Relaxed structures from a DFT study of Si on Sb's site at the Al core of the 30° Shockley partial in AlSb (F-43m)

They can include metastable forms and reference structures, such as a clean host or a free molecule. Learned potentials proposed many of the starting structures, and made any amorphous part.

The defect in the perfect supercell (Al288Sb287Si, charge +1), relaxed in r2SCAN:
576
Lattice="22.7057 -21.4071 0 22.7057 21.4071 0 0 0 17.4789" pbc="T T T"
Sb 22.706 -18.732 0.001
Al 25.228 -17.839 0.001
Sb 17.661 -15.164 0.001
Sb 25.23 -15.163 0.001
Al 20.184 -14.272 0.002
Al 27.752 -14.268 0.001
Sb 12.616 -11.596 0.001
Sb 20.184 -11.595 0.002
Sb 27.757 -11.593 0.001
Al 15.138 -10.704 0.002
Al 22.708 -10.705 0.002
Sb 15.139 -8.025 0.001
Sb 22.711 -8.028 0.002
Al 10.091 -7.136 0.002
Al 17.663 -7.135 0.002
Al 25.237 -7.141 0.001
Sb 10.092 -4.458 0.001
Sb 17.662 -4.457 0.001
Sb 25.235 -4.463 0.001
Al 5.044 -3.568 0.001
Al 12.614 -3.566 0.002
Al 20.186 -3.568 0.002
Sb 5.046 -0.891 0.001
Sb 12.614 -0.886 0.001
Sb 20.185 -0.89 0.001
Sb 27.757 -0.899 0
Sb 42.887 -0.894 -0.001
Al -0.002 -0.002 0.001
Al 7.567 0.003 0.001
Al 15.137 0.006 0.002
Al 22.709 -0.002 0.001
Al 30.281 -0.013 -0.001
Al 37.842 -0.008 -0.002
Sb 7.569 2.681 0.001
Sb 15.136 2.685 0
Sb 22.707 2.675 0.001
Sb 30.278 2.668 0.001
Sb 37.844 2.672 0
Al 10.09 3.578 0.001
Al 17.659 3.574 0.001
Al 25.23 3.564 0.001
Al 32.799 3.561 0.001
Al 40.366 3.565 0.001
Sb 25.229 6.242 0
Sb 32.799 6.241 0.001
Sb 10.092 6.256 -0.002
Sb 17.657 6.251 -0.001
Al 20.18 7.139 0.001
Al 27.752 7.131 0.001
Al 35.321 7.132 0.002
Sb 27.752 9.809 0
Al 15.117 10.719 0.002
Al 22.701 10.703 0
Al 30.273 10.7 0.001
Sb 22.702 13.38 -0.001
Sb 30.274 13.379 0.001
Al 25.224 14.269 0.001
Sb 25.227 16.947 0
Al 20.176 17.836 -0.001
Sb 34.047 -8.017 2.144
Al 21.444 -17.84 2.186
Sb 21.445 -15.163 2.186
Sb 29.014 -15.16 2.185
Al 16.4 -14.273 2.187
Al 23.968 -14.272 2.187
Sb 16.4 -11.595 2.186
Sb 23.97 -11.595 2.187
Sb 31.541 -11.586 2.178
Al 11.353 -10.705 2.187
Al 18.923 -10.703 2.187
Al 26.494 -10.705 2.184
Sb 11.354 -8.027 2.186
Sb 18.924 -8.026 2.187
Sb 26.507 -8.028 2.182
Al 36.573 -7.153 2.171
Al 13.877 -7.135 2.187
Al 21.449 -7.137 2.187
Al 29.039 -7.147 2.166
Sb 6.307 -4.46 2.185
Sb 13.877 -4.456 2.186
Sb 21.448 -4.46 2.186
Sb 29.023 -4.468 2.182
Sb 36.579 -4.468 2.176
Al 8.828 -3.567 2.186
Al 16.4 -3.565 2.187
Al 23.973 -3.572 2.186
Al 31.553 -3.598 2.164
Al 39.098 -3.575 2.182
Sb 1.26 -0.893 2.185
Sb 8.83 -0.889 2.185
Sb 16.399 -0.886 2.186
Sb 23.971 -0.894 2.186
Sb 31.544 -0.912 2.179
Sb 39.105 -0.895 2.183
Al 3.782 0 2.186
Al 11.351 0.005 2.186
Al 18.923 0.002 2.186
Al 26.495 -0.007 2.185
Al 34.062 -0.011 2.182
Al 41.626 -0.003 2.185
Sb 3.784 2.676 2.186
Sb 11.352 2.684 2.185
Sb 18.921 2.68 2.185
Sb 26.492 2.671 2.185
Sb 34.061 2.67 2.185
Sb 41.628 2.675 2.185
Al 6.306 3.57 2.186
Al 13.872 3.582 2.183
Al 21.445 3.568 2.186
Al 29.016 3.56 2.186
Al 36.583 3.563 2.185
Sb 21.443 6.245 2.185
Sb 29.014 6.239 2.186
Sb 36.583 6.242 2.186
Sb 13.869 6.261 2.177
Al 8.829 7.145 2.184
Al 16.394 7.144 2.184
Al 23.966 7.134 2.186
Al 31.536 7.131 2.186
Sb 16.393 9.819 2.18
Sb 23.966 9.811 2.184
Sb 31.537 9.81 2.186
Al 11.362 10.715 2.174
Al 18.914 10.706 2.184
Al 26.488 10.7 2.186
Sb 18.908 13.383 2.175
Sb 26.488 13.378 2.184
Al 21.433 14.27 2.182
Al 29.01 14.269 2.186
Sb 21.441 16.947 2.183
Al 23.963 17.837 2.185
Al 32.808 -7.147 4.35
Sb 22.706 -18.732 4.37
Al 25.228 -17.84 4.371
Sb 17.662 -15.163 4.371
Sb 25.229 -15.163 4.371
Al 20.184 -14.271 4.372
Al 27.752 -14.271 4.371
Sb 12.616 -11.596 4.371
Sb 20.185 -11.594 4.372
Sb 27.755 -11.595 4.37
Al 15.138 -10.704 4.372
Al 22.709 -10.704 4.372
Al 30.28 -10.706 4.366
Sb 15.139 -8.025 4.371
Sb 22.714 -8.027 4.37
Sb 30.282 -8.028 4.367
Al 10.09 -7.136 4.371
Al 17.663 -7.134 4.373
Al 25.241 -7.141 4.367
Sb 10.091 -4.458 4.37
Sb 17.662 -4.456 4.371
Sb 25.235 -4.463 4.37
Sb 32.802 -4.467 4.366
Sb 40.364 -4.46 4.367
Al 5.043 -3.569 4.371
Al 12.614 -3.565 4.371
Al 20.186 -3.568 4.372
Al 27.761 -3.578 4.367
Al 35.324 -3.578 4.364
Sb 5.045 -0.892 4.37
Sb 12.614 -0.887 4.37
Sb 20.185 -0.89 4.371
Sb 27.757 -0.899 4.369
Sb 35.323 -0.898 4.368
Sb 42.888 -0.893 4.369
Al -0.001 -0.001 4.37
Al 7.566 0.001 4.371
Al 15.136 0.007 4.37
Al 22.709 -0.002 4.372
Al 30.282 -0.016 4.365
Al 37.844 -0.005 4.369
Sb 7.568 2.678 4.371
Sb 15.134 2.686 4.368
Sb 22.707 2.675 4.371
Sb 30.279 2.665 4.368
Sb 37.845 2.674 4.37
Al 10.089 3.573 4.371
Al 17.659 3.572 4.371
Al 25.23 3.564 4.371
Al 32.8 3.56 4.37
Al 40.367 3.567 4.371
Sb 10.09 6.25 4.369
Sb 17.657 6.249 4.368
Sb 25.229 6.241 4.37
Sb 32.799 6.24 4.37
Al 12.612 7.143 4.37
Al 20.18 7.138 4.37
Al 27.752 7.13 4.371
Al 35.321 7.133 4.371
Sb 12.612 9.819 4.367
Sb 20.18 9.814 4.368
Sb 27.751 9.808 4.37
Al 15.135 10.705 4.369
Al 22.702 10.703 4.37
Al 30.273 10.7 4.371
Sb 15.133 13.382 4.365
Sb 22.7 13.38 4.366
Sb 30.273 13.378 4.37
Al 17.654 14.269 4.367
Al 25.223 14.269 4.369
Sb 25.227 16.946 4.369
Al 20.18 17.837 4.369
Al 21.445 -17.84 6.556
Sb 21.445 -15.163 6.556
Sb 29.013 -15.161 6.556
Al 16.4 -14.272 6.556
Al 23.968 -14.272 6.557
Sb 16.401 -11.594 6.556
Sb 23.971 -11.595 6.557
Sb 31.537 -11.592 6.556
Al 11.353 -10.705 6.556
Al 18.924 -10.703 6.557
Al 26.495 -10.706 6.557
Sb 11.354 -8.027 6.555
Sb 18.927 -8.025 6.556
Sb 26.497 -8.029 6.556
Sb 34.057 -8.024 6.555
Al 13.876 -7.134 6.556
Al 21.453 -7.137 6.557
Al 29.023 -7.143 6.556
Al 36.581 -7.141 6.554
Sb 6.306 -4.46 6.555
Sb 13.876 -4.456 6.556
Sb 21.449 -4.46 6.556
Sb 29.02 -4.465 6.555
Sb 36.582 -4.462 6.554
Al 8.828 -3.568 6.556
Al 16.399 -3.563 6.557
Al 23.974 -3.572 6.557
Al 31.544 -3.58 6.555
Al 39.104 -3.572 6.554
Sb 1.261 -0.893 6.555
Sb 8.829 -0.89 6.556
Sb 16.398 -0.885 6.556
Sb 23.972 -0.895 6.555
Sb 31.541 -0.9 6.555
Sb 39.105 -0.893 6.554
Al 3.783 0 6.556
Al 11.351 0.004 6.556
Al 18.922 0.003 6.556
Al 26.496 -0.007 6.556
Al 34.063 -0.009 6.555
Al 41.627 -0.002 6.555
Sb 3.784 2.676 6.556
Sb 11.351 2.681 6.556
Sb 18.92 2.68 6.555
Sb 26.493 2.671 6.555
Sb 34.062 2.671 6.555
Sb 41.628 2.676 6.555
Al 6.306 3.569 6.556
Al 13.874 3.574 6.556
Al 21.444 3.569 6.556
Al 29.017 3.557 6.555
Al 36.584 3.564 6.555
Sb 21.442 6.245 6.555
Sb 29.015 6.236 6.555
Sb 36.584 6.243 6.556
Sb 13.873 6.251 6.556
Al 8.83 7.139 6.556
Al 16.396 7.14 6.556
Al 23.966 7.134 6.556
Al 31.537 7.13 6.556
Sb 16.397 9.816 6.554
Sb 23.965 9.811 6.554
Sb 31.537 9.809 6.555
Al 11.355 10.706 6.556
Al 18.919 10.705 6.555
Al 26.488 10.701 6.555
Sb 18.918 13.381 6.554
Sb 26.486 13.378 6.554
Al 21.44 14.27 6.555
Al 29.009 14.269 6.556
Sb 21.443 16.947 6.554
Al 23.965 17.838 6.555
Sb 22.706 -18.731 8.74
Al 25.228 -17.839 8.741
Sb 17.662 -15.163 8.741
Sb 25.23 -15.163 8.741
Al 20.185 -14.271 8.742
Al 27.752 -14.271 8.742
Sb 12.616 -11.595 8.74
Sb 20.186 -11.594 8.741
Sb 27.755 -11.594 8.742
Al 15.139 -10.703 8.741
Al 22.709 -10.704 8.742
Al 30.28 -10.705 8.747
Sb 15.14 -8.025 8.74
Sb 22.715 -8.027 8.743
Sb 30.282 -8.028 8.744
Al 10.09 -7.136 8.741
Al 17.663 -7.134 8.741
Al 25.241 -7.141 8.747
Sb 10.091 -4.458 8.74
Sb 17.662 -4.456 8.74
Sb 25.235 -4.463 8.742
Sb 32.802 -4.467 8.743
Sb 40.364 -4.46 8.74
Al 5.043 -3.569 8.741
Al 12.614 -3.565 8.741
Al 20.187 -3.567 8.741
Al 27.761 -3.577 8.744
Al 35.324 -3.578 8.745
Sb 5.045 -0.892 8.74
Sb 12.614 -0.886 8.741
Sb 20.185 -0.89 8.74
Sb 27.757 -0.898 8.741
Sb 35.323 -0.897 8.74
Sb 42.889 -0.892 8.74
Al -0.001 -0.001 8.74
Al 7.566 0.001 8.741
Al 15.136 0.007 8.742
Al 22.709 -0.002 8.741
Al 30.282 -0.015 8.745
Al 37.844 -0.004 8.741
Sb 7.568 2.679 8.741
Sb 15.134 2.686 8.743
Sb 22.707 2.675 8.74
Sb 30.279 2.666 8.741
Sb 37.845 2.675 8.74
Al 10.089 3.573 8.742
Al 17.659 3.572 8.742
Al 25.231 3.564 8.741
Al 32.8 3.561 8.741
Al 40.367 3.567 8.741
Sb 17.657 6.249 8.742
Sb 25.229 6.241 8.739
Sb 32.799 6.24 8.74
Sb 10.09 6.25 8.742
Al 12.612 7.144 8.743
Al 20.18 7.138 8.741
Al 27.752 7.13 8.74
Al 35.321 7.133 8.741
Sb 12.612 9.819 8.744
Sb 20.18 9.815 8.741
Sb 27.752 9.808 8.739
Al 15.134 10.706 8.741
Al 22.703 10.703 8.74
Al 30.273 10.7 8.74
Sb 15.134 13.383 8.742
Sb 22.7 13.38 8.741
Sb 30.274 13.379 8.74
Al 17.655 14.269 8.741
Al 25.224 14.269 8.741
Sb 25.227 16.946 8.74
Al 20.18 17.838 8.74
Al 32.809 -7.147 8.761
Al 21.445 -17.84 10.926
Sb 21.446 -15.163 10.926
Sb 29.014 -15.16 10.927
Al 16.4 -14.272 10.926
Al 23.969 -14.271 10.927
Sb 16.4 -11.594 10.926
Sb 23.971 -11.595 10.927
Sb 31.541 -11.585 10.934
Al 11.353 -10.705 10.926
Al 18.924 -10.703 10.926
Al 26.495 -10.704 10.93
Sb 11.354 -8.026 10.925
Sb 18.925 -8.025 10.926
Sb 26.508 -8.028 10.931
Al 36.574 -7.152 10.937
Al 13.877 -7.135 10.926
Al 21.449 -7.137 10.927
Al 29.04 -7.147 10.946
Sb 6.307 -4.459 10.925
Sb 13.877 -4.456 10.925
Sb 21.448 -4.459 10.926
Sb 29.023 -4.467 10.928
Sb 36.579 -4.467 10.931
Al 8.829 -3.567 10.926
Al 16.4 -3.565 10.926
Al 23.973 -3.572 10.927
Al 31.553 -3.596 10.945
Al 39.098 -3.574 10.927
Sb 1.261 -0.892 10.925
Sb 8.83 -0.888 10.926
Sb 16.399 -0.886 10.926
Sb 23.971 -0.894 10.925
Sb 31.544 -0.911 10.93
Sb 39.105 -0.895 10.925
Al 3.783 0 10.926
Al 11.351 0.005 10.926
Al 18.923 0.003 10.926
Al 26.495 -0.007 10.927
Al 34.062 -0.01 10.928
Al 41.626 -0.002 10.925
Sb 3.784 2.677 10.926
Sb 11.352 2.684 10.927
Sb 18.921 2.68 10.925
Sb 26.493 2.672 10.925
Sb 34.061 2.67 10.925
Sb 41.628 2.675 10.925
Al 6.306 3.571 10.926
Al 13.872 3.583 10.93
Al 21.445 3.568 10.926
Al 29.016 3.56 10.925
Al 36.583 3.563 10.926
Sb 21.444 6.245 10.925
Sb 29.015 6.239 10.925
Sb 36.583 6.242 10.925
Sb 13.869 6.262 10.935
Al 8.83 7.146 10.929
Al 16.394 7.144 10.927
Al 23.967 7.134 10.925
Al 31.537 7.131 10.925
Sb 16.393 9.819 10.929
Sb 23.966 9.811 10.924
Sb 31.537 9.81 10.925
Al 11.362 10.716 10.938
Al 18.915 10.707 10.926
Al 26.488 10.701 10.925
Sb 18.909 13.383 10.932
Sb 26.489 13.378 10.924
Al 21.433 14.27 10.927
Al 29.011 14.27 10.925
Sb 21.442 16.947 10.925
Al 23.964 17.838 10.925
Sb 34.047 -8.016 10.966
Sb 22.706 -18.732 13.11
Al 25.228 -17.839 13.111
Sb 17.661 -15.164 13.11
Sb 25.23 -15.162 13.111
Al 20.184 -14.272 13.111
Al 27.753 -14.268 13.113
Sb 12.616 -11.595 13.11
Sb 20.184 -11.595 13.111
Sb 27.758 -11.593 13.112
Al 15.139 -10.704 13.111
Al 22.708 -10.705 13.112
Al 30.28 -10.693 13.127
Sb 15.139 -8.025 13.11
Sb 22.711 -8.028 13.111
Sb 30.325 -8.019 13.121
Al 10.091 -7.136 13.111
Al 17.663 -7.135 13.111
Al 25.237 -7.141 13.113
Sb 10.092 -4.457 13.11
Sb 17.662 -4.456 13.11
Sb 25.235 -4.463 13.111
Sb 32.809 -4.51 13.12
Sb 40.362 -4.462 13.111
Al 5.044 -3.568 13.11
Al 12.614 -3.565 13.111
Al 20.186 -3.568 13.111
Al 27.762 -3.579 13.115
Al 35.313 -3.585 13.124
Sb 5.046 -0.89 13.11
Sb 12.614 -0.886 13.11
Sb 20.185 -0.89 13.11
Sb 27.757 -0.899 13.11
Sb 35.323 -0.901 13.11
Sb 42.888 -0.893 13.11
Al -0.002 -0.001 13.11
Al 7.567 0.003 13.111
Al 15.137 0.006 13.111
Al 22.709 -0.002 13.111
Al 30.281 -0.012 13.111
Al 37.842 -0.007 13.111
Sb 7.569 2.682 13.111
Sb 15.136 2.685 13.111
Sb 22.707 2.676 13.11
Sb 30.278 2.668 13.11
Sb 37.845 2.673 13.11
Al 10.09 3.578 13.112
Al 17.659 3.574 13.111
Al 25.231 3.564 13.11
Al 32.799 3.561 13.11
Al 40.366 3.565 13.111
Sb 25.229 6.242 13.109
Sb 32.799 6.241 13.11
Sb 10.092 6.256 13.113
Sb 17.657 6.251 13.111
Al 20.18 7.139 13.11
Al 27.752 7.131 13.11
Al 35.321 7.133 13.11
Al 12.606 7.172 13.12
Sb 12.593 9.849 13.145
Sb 20.179 9.815 13.11
Sb 27.752 9.809 13.109
Al 15.118 10.719 13.108
Al 22.702 10.703 13.11
Al 30.274 10.701 13.11
Sb 15.105 13.393 13.142
Sb 22.702 13.38 13.109
Sb 30.274 13.379 13.11
Al 17.629 14.266 13.117
Al 25.225 14.27 13.11
Sb 25.228 16.947 13.109
Al 20.177 17.836 13.11
Al 32.901 -7.215 13.284
Al 21.442 -17.842 15.296
Sb 21.444 -15.165 15.295
Sb 29.023 -15.151 15.296
Al 16.4 -14.273 15.296
Al 23.967 -14.273 15.296
Sb 16.4 -11.594 15.295
Sb 23.968 -11.596 15.296
Sb 31.575 -11.563 15.296
Al 11.353 -10.706 15.296
Al 18.924 -10.703 15.296
Al 26.492 -10.706 15.296
Al 34.053 -10.488 15.297
Sb 11.354 -8.026 15.295
Sb 18.925 -8.026 15.296
Sb 26.5 -8.029 15.296
Si 34.063 -8.023 15.296
Al 29.032 -7.156 15.295
Al 36.379 -7.209 15.293
Al 13.877 -7.135 15.296
Al 21.449 -7.137 15.296
Sb 6.307 -4.459 15.294
Sb 13.877 -4.456 15.295
Sb 21.448 -4.46 15.295
Sb 29.027 -4.471 15.295
Sb 36.572 -4.506 15.293
Al 8.829 -3.567 15.295
Al 16.4 -3.565 15.296
Al 23.973 -3.572 15.296
Al 31.558 -3.589 15.294
Al 39.08 -3.59 15.293
Sb 1.262 -0.891 15.294
Sb 8.83 -0.888 15.295
Sb 16.399 -0.886 15.295
Sb 23.971 -0.894 15.295
Sb 31.541 -0.904 15.294
Sb 39.1 -0.905 15.294
Al 3.784 0.002 15.295
Al 11.352 0.005 15.296
Al 18.923 0.002 15.296
Al 26.495 -0.007 15.295
Al 34.061 -0.009 15.294
Al 41.621 -0.008 15.294
Sb 3.787 2.68 15.295
Sb 11.352 2.684 15.295
Sb 18.921 2.68 15.295
Sb 26.492 2.672 15.295
Sb 34.061 2.672 15.294
Sb 41.626 2.671 15.294
Al 6.309 3.578 15.296
Al 13.873 3.58 15.296
Al 21.445 3.569 15.295
Al 29.016 3.56 15.295
Al 36.583 3.563 15.295
Sb 21.443 6.246 15.294
Sb 29.015 6.239 15.294
Sb 36.583 6.243 15.295
Sb 13.871 6.258 15.295
Al 16.393 7.149 15.295
Al 23.966 7.134 15.295
Al 31.536 7.131 15.295
Al 8.837 7.168 15.296
Sb 16.387 9.824 15.294
Sb 23.966 9.811 15.294
Sb 31.537 9.81 15.295
Al 18.91 10.706 15.294
Al 26.488 10.701 15.295
Sb 18.914 13.383 15.293
Sb 26.488 13.378 15.294
Al 21.436 14.27 15.294
Al 29.011 14.27 15.295
Sb 21.443 16.947 15.293
Al 23.965 17.839 15.294
Al 32.9 -7.218 17.307
Sb 12.594 9.847 17.445
Sb 15.104 13.393 17.443
Al 30.279 -10.694 17.466
Sb 30.324 -8.02 17.468
Sb 32.809 -4.512 17.467
Sb 40.361 -4.462 17.475
Al 27.762 -3.579 17.475
Al 35.313 -3.586 17.463
Sb 35.322 -0.902 17.477
Al 12.606 7.17 17.472
Sb 20.179 9.815 17.477
Al 17.628 14.266 17.469
